DFT results

Q: What does GLLB-SC give for Na2SrSnO4 (space group P-6m2) (-1.6% uniaxial strain along [0001])?
A: The hole effective mass mh* harmonically averaged over directions is 3.014 m_e.

In the lab, CdI2 (α (C6), P-3m1) shows a density of 5.67 g/cm³.
Task: estimate the rVV10 result for cadmium(II) iodide (space group R-3m, rhombohedral).
Answer: unit cell dimension a 4.311 Å, lattice constant c 40.88 Å, D_calc 5.547 g/cm^3, average distance from each atom to its closest neighbor 3.043 Å and shortest Cd nearest-neighbor distance 3.043 Å

Q: What does revPBE give for ZnHgSSe (space group R3m, rhombohedral) (remark: doubtful: the gap is so narrow that the bands may be inverted)?
A: The hole effective mass mh* harmonically averaged over directions is 0.087 m_e.

When CdSe (P63mc) is measured, the band gap is 1.75 eV (n-type).
Task: estimate the DFT-PBEsol result for wurtzite cadmium selenide (space group P63mc, hexagonal).
Answer: calculated energy gap 0.42 eV